SevenNet-l3i5 (machine-learned potential) gives monoclinic Cu4Zn2SiGeS8 (Pm) a shear modulus (VRH average) of 28.10 GPa, an E_Hill of 74.54 GPa, an isotropic Poisson ratio (VRH) of 0.326, a longitudinal wave speed c_L in a polycrystal of 5.144 km/s, an aggregate shear-wave velocity V_S of 2.612 km/s and a θ_D from the mean sound velocity of 328.4 K. PET-OMat-S (machine-learned potential) predicts that Ba2HfFeO6 (Fm-3m) has a shear modulus (VRH average) of 53.76 GPa, an E_Hill of 139.5 GPa, a stiffness matrix element C11 of 152.5 GPa, a stiffness matrix element C12 of 95.80 GPa, a stiffness matrix element C44 of 82.42 GPa and an isotropic Poisson ratio (VRH) of 0.297. SevenNet-0 (machine-learned potential) predicts that tetragonal ScTiS (P4/nmm) has a shear modulus (VRH average) of 28.78 GPa, an E_Hill of 77.15 GPa, a stiffness matrix element C11 of 119.4 GPa, a stiffness matrix element C12 of 87.49 GPa, a stiffness matrix element C13 of 41.50 GPa and a stiffness matrix element C33 of 146.6 GPa. PBEsol gives tetragonal SrIrNiP2 (I-4m2) a shear modulus (VRH average) of 14.87 GPa, an E_Hill of 42.23 GPa, an isotropic Poisson ratio (VRH) of 0.420, a longitudinal wave speed c_L in a polycrystal of 3.752 km/s, an aggregate shear-wave velocity V_S of 1.394 km/s and a θ_D from the mean sound velocity of 181.9 K. PET-OMat-S (machine-learned potential) predicts that orthorhombic In5As2Sb3 (Imm2) has a shear modulus (VRH average) of 20.87 GPa, an E_Hill of 53.28 GPa, an isotropic Poisson ratio (VRH) of 0.277, an empirical Vickers hardness estimate of 3.151 GPa, a longitudinal wave speed c_L in a polycrystal of 3.547 km/s and an aggregate shear-wave velocity V_S of 1.970 km/s. PET-MAD-S 1.6 (machine-learned potential) gives TaNbMoP3 (R3) a shear modulus (VRH average) of 114.7 GPa, an E_Hill of 282.2 GPa, a stiffness matrix element C11 of 270.7 GPa, a stiffness matrix element C12 of 93.14 GPa, a stiffness matrix element C13 of 122.5 GPa and a stiffness matrix element C33 of 378.7 GPa. SevenNet-l3i5 (machine-learned potential) predicts that NbNiSi (Imma) has a shear modulus (VRH average) of 92.02 GPa, an E_Hill of 243.5 GPa, an isotropic Poisson ratio (VRH) of 0.323, a longitudinal wave speed c_L in a polycrystal of 6.873 km/s, an aggregate shear-wave velocity V_S of 3.515 km/s and a θ_D from the mean sound velocity of 494.1 K. PET-OMAD-S (machine-learned potential) predicts that monoclinic Pb2Si3Ge3 (Cm) has a shear modulus (VRH average) of 25.85 GPa, an E_Hill of 66.99 GPa, a highest Γ-point phonon frequency of the simulation cell of 381.8 cm-1, a mixing enthalpy with respect to C2/m PbSi3 and C2/m PbGe3 of 11.19 meV per atom, an isotropic Poisson ratio (VRH) of 0.296 and a longitudinal wave speed c_L in a polycrystal of 3.907 km/s. PET-OMat-S (machine-learned potential) predicts that tetragonal TaW5Ti2 (I4/mmm) has a shear modulus (VRH average) of 48.58 GPa, an E_Hill of 135.8 GPa, a stiffness matrix element C11 of 295.1 GPa, a stiffness matrix element C12 of 183.5 GPa, a stiffness matrix element C13 of 184.6 GPa and a stiffness matrix element C33 of 307.3 GPa. PBEsol gives CsK3Au2Bi2 (Pm) a shear modulus (VRH average) of 6.41 GPa, an E_Hill of 16.92 GPa, a highest Γ-point phonon frequency of the simulation cell of 152.6 cm-1, an isotropic Poisson ratio (VRH) of 0.319, a longitudinal wave speed c_L in a polycrystal of 1.995 km/s and an aggregate shear-wave velocity V_S of 1.029 km/s. PET-OMat-S (machine-learned potential) gives monoclinic Ir2PtCuAl2 (C2) a shear modulus (VRH average) of 93.12 GPa, an E_Hill of 242.8 GPa, an isotropic Poisson ratio (VRH) of 0.304, a longitudinal wave speed c_L in a polycrystal of 4.924 km/s, an aggregate shear-wave velocity V_S of 2.615 km/s and a θ_D from the mean sound velocity of 359.6 K. MACE-MPA-0 (machine-learned potential) predicts that MgCd3Se3S (R3m) has a shear modulus (VRH average) of 14.44 GPa, an E_Hill of 38.92 GPa, a highest Γ-point phonon frequency of the simulation cell of 284.0 cm-1, a mixing enthalpy with respect to P-43m MgCd3S4 and P-43m MgCd3Se4 of 4.012 meV per atom, an isotropic Poisson ratio (VRH) of 0.348 and a longitudinal wave speed c_L in a polycrystal of 3.667 km/s. PBEsol predicts that Cd2Hg2ZnS5 (Imm2) has a shear modulus (VRH average) of 19.10 GPa, an E_Hill of 52.12 GPa, an isotropic Poisson ratio (VRH) of 0.364, a longitudinal wave speed c_L in a polycrystal of 3.876 km/s and an aggregate shear-wave velocity V_S of 1.791 km/s. PET-OMAD-S (machine-learned potential) gives In2AlPAs2 (Cm) a shear modulus (VRH average) of 29.25 GPa, an E_Hill of 75.77 GPa, an isotropic Poisson ratio (VRH) of 0.295, an empirical Vickers hardness estimate of 4.416 GPa, a longitudinal wave speed c_L in a polycrystal of 4.592 km/s and an aggregate shear-wave velocity V_S of 2.475 km/s. PET-OMAD-S (machine-learned potential) gives orthorhombic Nb2RuMo (Pmmm) a shear modulus (VRH average) of 73.87 GPa, an E_Hill of 199.2 GPa, an isotropic Poisson ratio (VRH) of 0.348, a longitudinal wave speed c_L in a polycrystal of 5.627 km/s, an aggregate shear-wave velocity V_S of 2.715 km/s and a θ_D from the mean sound velocity of 361.6 K. MACE-MPA-0 (machine-learned potential) gives rhombohedral In3AlAsSb3 (R3m) a shear modulus (VRH average) of 19.23 GPa, an E_Hill of 50.45 GPa, a stiffness matrix element C11 of 76.33 GPa, a stiffness matrix element C12 of 31.99 GPa, a stiffness matrix element C13 of 26.27 GPa and a stiffness matrix element C33 of 79.83 GPa.